Computed values

Task: estimate the r2SCAN+rVV10 result for V3As2Se3 [P6_3/mmc].
Answer: net magnetic moment 0.00 μB per atom

Q: What does r²SCAN give for Cu11O5 [P-1]?
A: The net magnetic moment is 0.01 μB per atom.

Q: What does r²SCAN give for Au3IrOF4 [P1]?
A: The calculated band gap is 0.00 eV.

Task: estimate the r2SCAN+rVV10 result for Ti2CO2 [C2/m].
Answer: formation energy -2.33 eV per atom

Q: What does r²SCAN give for B2 PdCu?
A: The centre of the filled Cu d states is -1.94 eV.

Task: estimate the r2SCANh result for Li31Mg7Mn6N26 [P1].
Answer: calculated least direct gap 0.68 eV, density 2.59 g/cm³ and energy above competing phases 54 meV/atom

Q: What does r²SCAN give for the (71-1) NaSrNi2Ti8N12 surface [C2/m]?
A: The surface energy is 1.03 J/m².

Q: What does r2SCAN+rVV10 give for Sc2Sn2O5 [P21/c]?
A: The volume is 15.4 Å³ per atom.

Q: What does HSE06 give for La2GdScRuI5 [P1]?
A: The calculated least direct gap is 0.47 eV.

Q: What does r²SCAN give for CuZn2O3 [Cc] (remark: the magnetic order is undecided)?
A: The net magnetic moment is 0.17 μB per atom.

Q: What does r²SCAN give for the (010) WNiBe surface [Pnma] (no spin)?
A: The work function is 4.59 eV.

Task: estimate the r²SCAN result for the (20-1) BeV2O6 surface [C2].
Answer: ionization potential 9.05 eV

Task: estimate the r2SCAN+rVV10 result for PdCrSe3 [P3].
Answer: formation energy -0.56 eV per atom

Q: What does r²SCAN give for dhcp La [P6_3/mmc]?
A: The density is 6.18 g/cm³, the cohesive energy is 3.93 eV/atom and the states at Fermi level is 1.626 per eV per atom.
In the lab, La (P63/mmc) shows a density of 6.17 g/cm³ (hexagonal close-packed, 293 K) and a cohesive energy of 431 kJ/mol (heat of atomisation).

Q: What does r2SCAN+rVV10 give for zincblende AgI?
A: The calculated band gap is 1.75 eV.
In the lab, it shows a band gap of 2.8 eV (zincblende).

Q: What does r²SCAN give for MnFeSi5 [Imma]?
A: The calculated band gap is 0.00 eV.

Task: estimate the r²SCAN result for Mn2ZnAs2 [Ibam].
Answer: bulk modulus 50 GPa

Q: What does r²SCAN give for YNi2C2 [Pm]?
A: The formation energy is -0.30 eV per atom.

Q: What does r²SCAN give for TiAu6 [R-3]?
A: The volume is 17.1 Å³ per atom.

Task: estimate the r²SCAN result for VCo3Pd2 [Pmmm].
Answer: largest atomic moment 2.08 μB, magnetisation 0.65 T and size of the spin polarisation at Fermi level 57 %

Task: estimate the r²SCAN result for Ga2O3 [Im-3m].
Answer: bulk modulus 155 GPa
In the lab, Ga2O3 (β, C2/m) shows a bulk modulus of 202 GPa.

Q: What does r2SCAN+U+rVV10 give for BiFe3O6 [Pc]?
A: The volume is 11.2 Å³ per atom.

Q: What does r²SCAN give for Sr6(O2)7 [P2_1/m]?
A: The net magnetic moment is 0.03 μB per atom.

Q: What does HSE06+D3 give for MnTiTe2 [P2_1/c]?
A: The density is 6.07 g/cm³.